Simulation summary

tetragonal silver perrhenate (I-4, no. 82); MACE-MPA-0 (machine-learned potential); ΔEf -1.43 eV per atom; vs experiment: AgReO4 (I41/a): formation enthalpy -176 kcal/mol, or -1.27 eV/atom (298 K)
trigonal calcium nitride hydride (P-3m1, no. 164); LDA; ΔEf -0.97 eV per atom
orthorhombic Ti3Ge (Cmcm, no. 63); HSE06; ΔEf -0.47 eV per atom
CrAu2 (P63/mmc); r2SCAN (remark: not the ground state); ΔEf 0.14 eV per atom